Simulation summary

Task: estimate the PBE0-D3(BJ)//ωB97X-D3(BJ) result for the protolytic elimination of HCl from RuHCl<sub>3</sub> + H<sub>2</sub> to form RuH<sub>2</sub>Cl<sub>2</sub> in the gas phase (remark: the same calculation in ωB97M-V missed its lab check on activation energies; a ground state's spin is unsure).
Answer: enthalpy of activation at 298 K (singlet pathway, from separated reactants) 55.0 kJ mol⁻¹

Task: estimate the r2SCAN meta-GGA result for an O atom (bonded to 3 Ga; 3.88 Å from the defect) at an O vacancy holding one H (charge +1; as H on metal; the missing O was bonded to 4 Ga; nearest metals Ga at 1.9 Å, Ga at 2.2 Å, Ga at 2.3 Å, Ga at 2.5 Å and Ga at 3.3 Å) in a-In-Ga-O (cation ratio In:Ga = 1:5) (remark: not checked against measurements; a learned potential made the glass; without the cell's charged background, about 0.2 eV higher per unit of positive charge; with the core hole its sign may differ).
Answer: O 1s binding energy shift without final-state effects, relative to the O average in the defect-free film 0.81 eV and initial-state oxygen 1s core-electron binding energy minus that of the same atom without the defect -0.05 eV

Task: estimate the HSE06 ΔSCF on r2SCAN+rVV10 geometries result for an O atom (bonded to C, and to Hf of the surface; one of 2 alike) of intact adsorbed Cr(CO)6 on hydroxylated monoclinic HfO2(-111), with 2.3 terminal OH and 2.3 bridging OH per nm² (coverage 0.76 per nm²) (remark: its lab check passed, but had no case like this; a bond of the surface opens).
Answer: O 1s binding energy (referenced to the vacuum level of the adsorbate-free surface, calibrated to one measured line) 538.18 eV and XPS chemical shift of O 1s from the substrate component 2.98 eV

Q: What does PBEsol on r2SCAN geometries give for one impact of a neutral 25 eV Ar atom on β-Si<sub>3</sub>N<sub>4</sub>(0001) with 6.0 NH<sub>2</sub> and 6.0 NH per nm², after adding 2.7 HCl per nm² (incident along the normal, on a line that passes 1.67 Å from Cl 1.9 Å above the top and 1.51 Å from H 0.5 Å above the top, slab at 0 K, at the moment of the greatest force on the projectile) (remark: not checked against measurements; one trajectory, not a mean)?
A: The system potential energy measured from that of the unperturbed target and the free projectile is 8.44 eV.

Task: estimate the GGA-PBEsol result for Co<sub>i</sub> in c-boron arsenide (lowest-energy structure on the migration pathway) (remark: not checked against measurements).
Answer: relaxation volume at charge +1, Fermi level at the top of the valence band 9.2 Å^3 and relaxation volume (charge state +1, electron reservoir at the CBM) 8.0 Å^3

Task: estimate the r2SCAN+rVV10 result for the reaction Ge-Ge + CH3OH → Ge-OCH3 + H-Ge of one molecule with one Ge-Ge bond in a-GeSe (reactant complex, at a typical 2.47 Å Ge–Ge bond, attacked Ge bonded to 2 Se and 2 Ge, leaving Ge to 2 Se and 2 Ge at 91°, 102° and 151° to the bond) (remark: a learned potential made the glass).
Answer: attacked-Ge Bader charge 0.53 e, QTAIM charge of the leaving Ge atom 0.52 e, net atomic charge of the molecule's O from Bader analysis -1.22 e and Bader charge q(H) of the transferred atom 0.61 e

Task: estimate the r2SCAN meta-GGA result for an O vacancy (charge +1) in amorphous In-Ga-Zn oxide (In:Ga:Zn = 4:1:1) (remark: not checked against measurements; a learned potential made the glass; such forms are almost never the stable ones; most sites may ionize in a larger cell; some sites aren't minima in HSE06).
Answer: average overall EPR linewidth (standard deviation) from In, Ga and H hyperfine interactions for 12 sites 232.6 mT, narrowest overall EPR linewidth (standard deviation) from In, Ga and H hyperfine interactions across 12 sites 46.1 mT, square root of the second central moment of the full In, Ga and H EPR hyperfine pattern, maximum over 12 sites 637.1 mT and 1σ variation in the total rms hyperfine broadening of the ESR spectrum by In, Ga and H nuclei over 12 sites 160.2 mT

Q: What does transition-state theory on HSE06-D3(BJ)//r2SCAN+rVV10 give for the reaction CH3* + H* → CH4(g) (recombinative desorption) at two bonded surface atoms (In-CH3 and N-H) on InN (10-10) surface, otherwise clean (A = 1.61 nm² per surface cell) (remark: r2SCAN+rVV10 missed its lab check on barriers)?
A: The base-10 logarithm of the barrier-crossing rate constant in s⁻¹ at 400 °C is -4.4, the base-10 logarithm of the barrier-crossing rate constant in s⁻¹ at 550 °C is -1.2 and the base-10 logarithm of the barrier-crossing rate constant in s⁻¹ at 700 °C is 1.0.

Q: What does ωB97X-D3(BJ) give for an intermediate of the gas-phase oxidative addition Ru(dmbd)(CO)2 + PH3 → RuH(dmbd)(PH2)(CO)2 (singlet, with both the old and the new bonds; dmbd: 2,3-dimethylbutadiene)?
A: The ΔS(298 K, 1 bar) relative to separated reactants is -161.0 J/(mol K) and the Hirshfeld partial charge summed over the first reactant's atoms is 0.03 e.

Q: What does r2SCAN+rVV10 with HSE06 band edges give for P<sub>Ga</sub> in GaAlSb<sub>2</sub> (gallium aluminum antimonide) (P-4m2) (alloy with ordered site occupancies, growth conditions best suited to forming the defect, μ_P − μ_P(elemental) = -0.98 eV, μ_Ga − μ_Ga(elemental) = -0.41 eV) (remark: not converged with the cell's size; not checked against measurements)?
A: The formation energy at the VBM for charge state -1 is 3.95 eV.

Task: estimate the r2SCAN+rVV10 result for layered hexagonal GaN alloyed with Gd (33.3% of the cation sublattice), flat layers imposed (in-plane lattice fixed to that of wurtzite (0001) at 0% biaxial strain, one Ga<sub>32</sub>Gd<sub>16</sub>N<sub>48</sub> special quasirandom structure) (remark: not checked against measurements).
Answer: unit-cell dimension a 3.404 Å and unit-cell parameter c 5.328 Å

Task: estimate the ωB97M-V//ωB97X-D3(BJ) result for the gas-phase dissociative ionization e⁻ + AsMe2(NEt2) → AsMe2 + NEt2⁺ (rearranged) + 2 e⁻ (remark: not checked against measurements).
Answer: reaction threshold energy from thermochemistry at 0 K 7.45 eV

Q: What does rev-vdW-DF2 give for the decomposition of N<sub>2</sub>O* to NO* + N* over Rh(111) in the presence of coadsorbed cyclopentadienyl (Cp) at 1.9 nm⁻² (in-plane cell area 1.57 nm²)?
A: The length of the breaking N-N bond at the TS is 1.74 Å, the imaginary frequency of the transition state (magnitude, rigid slab) is 61 cm⁻¹, the net Bader charge of the adsorbate at the transition state is -0.76 e and the ZPE(TS) − ZPE(reactant state) is -0.03 eV.

Task: estimate the HSE06 hybrid DFT result for N on O's site next to Si on La's site in hexagonal La2O3 (P-3m1) (charge +3, spin 1/2, on the O site with 4 La at a mean 2.39 Å, about C1 symmetry, nucleus: O with 1 Si at 1.64 Å and 3 La at 2.43 to 2.59 Å, 2.75 Å from the atom with the most spin).
Answer: isotropic hyperfine interaction with the oxygen-17 nucleus -4.12 MHz, uniaxial hyperfine constant b of the oxygen-17 nucleus (A∥ = a + 2b) -2.77 MHz, electric quadrupole interaction constant eQV_zz/h of O-17 -2.24 MHz, quadrupolar asymmetry parameter η<sub>Q</sub> 0.49, Voronoi spin population of the atom 0.015 electrons and N<sub>s</sub>↑ − N<sub>s</sub>↓ in the atom's PAW sphere 0.001 electrons

Task: estimate the ωB97X-D3(BJ) result for the transition state of the gas-phase protolysis WH(NH2)Cp2 + NH3 → W(NH2)2Cp2 + H2 (reaction path with spin multiplicity 1).
Answer: r_W–H (breaking bond) 1.87 Å, Mayer bond order of the breaking W–H bond 0.47, r_H–N (breaking bond) 1.39 Å, Mayer bond order of the breaking H–N bond 0.33, distance between the W and N atoms of the bond being made 2.11 Å and Mayer bond order (MBO) of the W–N bond being formed 0.74

Q: What does HSE06 on r2SCAN geometries give for an O atom (bonded to 2 In and 2 Zn; 1.93 Å from the defect) at an O vacancy (charge +2; the missing O was bonded to 3 In and 1 Zn; nearest metals In at 2.0 Å, Zn at 2.3 Å, In at 2.4 Å, In at 2.7 Å and In at 3.5 Å) in amorphous In-Zn oxide (In:Zn = 1:3) (remark: such values missed their lab check; a learned potential made the glass; includes a lasting rearrangement of the glass)?
A: The C_Q (e²qQ/h) of ¹⁷O is -2.28 MHz.

Task: estimate the HSE06 hybrid DFT result for Br on S's site in zinc-blende CdS (F-43m) (remark: a further charge may be stable; this method missed its lab check).
Answer: most positive stable charge state 1 e and q<sub>min</sub> (lowest stable charge state) 0.00 e

Q: What does binary-encounter-Bethe (BEB) theory on G0W0 levels//ωB97X-D3(BJ) give for gaseous FeI (name: iron monoiodide) (remark: not checked against measurements; a ground state's spin is unsure)?
A: The total cross section for ionization by electron impact at 50 eV is 9.84 Å², the total cross section for ionization by electron impact at 70 eV is 9.71 Å², the total cross section for ionization by electron impact at 100 eV is 9.04 Å², the total cross section for ionization by electron impact at 200 eV is 6.95 Å², the total cross section for ionization by electron impact at 500 eV is 4.11 Å² and the total cross section for ionization by electron impact at 1000 eV is 2.53 Å².

Q: What does rev-vdW-DF2 give for the band of the torsion of OH bonded to Si (one mode per cell) at the reacting site before the step O-MoCl4* + N2H4 → O-MoCl3(NHNH2)* + HCl (earlier: MoCl5 binds at O-H and loses Cl as HCl) on α-cristobalite SiO<sub>2</sub>(101) surface with 4.9 single silanol groups per nm² (in-plane cell area of 1.6 nm²) (remark: such values missed their lab check in r2SCAN+rVV10)?
A: The harmonic frequency is 486 cm⁻¹.

Q: What does r2SCAN+rVV10//rev-vdW-DF2 give for the reaction CoCl2* + H* → CoCl* + HCl* on Si-terminated CoSi2(111) precovered with 10.8 H per nm² (1.12 nm² cell) (remark: this method puts whole depositions too far uphill)?
A: The reaction energy with each species adsorbed separately is 1.06 eV.

Task: estimate the harmonic transition-state theory on RPBE//rev-vdW-DF2 result for the elementary step NiCl<sub>2</sub>* → NiCl* + Cl* on NiSi(111) (Ni/Si termination) precovered with 6.9 Cl nm⁻² (in-plane cell area 1.16 nm²) (remark: the layer rearranges into a higher form than its reference, and a lower one may exist; the saddle has no imaginary mode on a rigid slab).
Answer: base-10 logarithm of the forward reaction rate constant in s⁻¹ at 200 °C 6.5, base-10 logarithm of the forward reaction rate constant in s⁻¹ at 300 °C 7.5, base-10 logarithm of the forward reaction rate constant in s⁻¹ at 400 °C 8.2 and log10 k<sub>b</sub> (s⁻¹ per site, unit coverages) at 300 °C 0.3

Task: estimate the GGA-PBEsol result for the band of the Si-H stretch of SiH bonded to Ge and two Si (one mode per cell) beside the reacting site before the step SiH2Cl2(g) → SiH2Cl* + Cl* (at two bonded surface atoms (bare Ge and bare Ge)) on Si(110) surface with all other sites capped by H (in-plane cell area of 1.3 nm²) (remark: not checked against measurements; rough, from few k-points).
Answer: infrared intensity per cell, sum of the two in-plane polarizations 77 km/mol

Task: estimate the harmonic transition-state theory on RPBE//rev-vdW-DF2 result for *CHCOH → *CCOH + *H over Ir(100).
Answer: base-10 logarithm of the forward reaction rate constant in s⁻¹ at 200 °C 2.6, base-10 logarithm of the forward reaction rate constant in s⁻¹ at 300 °C 4.5, base-10 logarithm of the forward reaction rate constant in s⁻¹ at 400 °C 5.8, log10 k<sub>b</sub> (s⁻¹ per site, unit coverages) at 300 °C 6.7 and log10 of the reaction probability per incident gas molecule at 300 °C 0.0

Q: What does LAK on r2SCAN geometries give for a Ga atom (bonded to 4 O; 3.51 Å from the defect) at interstitial H (charge -1; as a hydroxyl; nearest metals Zn at 2.3 Å, Ga at 2.5 Å, Ga at 3.1 Å, Zn at 3.4 Å and Ga at 3.4 Å) in amorphous Ga-Zn oxide (Ga:Zn = 2:1) (remark: such values missed their lab check; a learned potential made the glass; metals trap two of the electrons)?
A: The quadrupole interaction constant C_Q of the ⁷¹Ga nucleus is 16.7 MHz.